Simulation summary

transition-state theory on rev-vdW-DF2//r²SCAN+rVV10 gives the reaction O-H* + ZrCp(NMe2)3 → O-Zr(C5H5)(NMe2)2* + HNMe2 (ZrCp(NMe2)3 = (cyclopentadienyl)tris(dimethylamido)zirconium) at a full inhibitor layer of (dimethylamino)trimethylsilane (bound by SiMe3(NMe2) + H* → SiC3H9* + C2H7N; 2.5 per nm²), less one molecule per cell, on amorphous HfO2 film surface with an areal OH density of 6.7/nm² (1.19 nm² surface unit cell, gas-phase pressure of 10 Pa) (remark: not checked against measurements; a higher saddle may lie on the way; an unconfirmed saddle; one patch of a glass that a learned potential made; with estimated vibrations) a Arrhenius activation energy of the reaction from the adsorbed state (250 °C) of 0.80 eV, a log10 of the rate constant of the reaction from the adsorbed state in s⁻¹ (250 °C) of 1.4, a log10 of the reverse rate constant in s⁻¹ (250 °C) of 6.9 and a log10 of the reaction probability per collision (250 °C) of -9.2.